First-principles data

At the LDA (VWN) level, SrCaAl$_{2}$O$_{6}$ (P4/mmm) (-1.5% axial strain in the [001] direction) shows a density of states within about 0.2 eV of the Fermi level of 0.644 states/eV per atom.

At the r²SCAN level, NbSn$_{2}$S$_{6}$ (P$\bar{3}$m1) (at the lattice parameters of VSn$_{2}$S$_{6}$) shows a density of states within about 0.2 eV of the Fermi level of 0.254 states/eV per atom.

According to PBEsol, Pb4SSe3 (I4/mmm) (+1.5% uniaxial strain along [001]) has a volume of 28 Å³/atom.

According to HSE06, PbSe (I4/mmm) has a calculated band gap of 1.0 eV. In experiments on PbSe (cubic, Fm-3m), the band gap is 0.28 eV (direct).

At the SevenNet-l3i5 (machine-learned potential) level, MgPb$_{4}$Se$_{3}$Te$_{2}$ (Cm) (remark: without LO-TO splitting) shows a highest zone-center phonon frequency of 200 cm-1.

At the PBEsol level, ZrTiGe2 (Pmmn) (at 3 GPa) shows a lattice constant a of 3.760 Å, a lattice constant b of 7.434 Å, a lattice constant c of 4.802 Å, a density of 7.037 g/cm³, a mean distance to the nearest neighbour of 2.631 Å and a shortest distance from Ge to its first shell of neighbours of 2.600 Å.

According to HSE06@PBE, Li$_{3}$NO$_{4}$ (Pnma) has a calculated smallest direct gap of 7.477 eV.

At the PBEsol level, HfSn$_{3}$O$_{8}$ (P2/m) (ε$_{biax}$ = +1.2% in the (001) plane) shows a lattice constant a of 4.848 Å, a lattice constant b of 3.244 Å, a lattice constant c of 9.429 Å, a density of 7.419 g/cm³, a mean distance to the nearest neighbour of 2.071 Å and a shortest distance from Hf to its first shell of neighbours of 2.080 Å.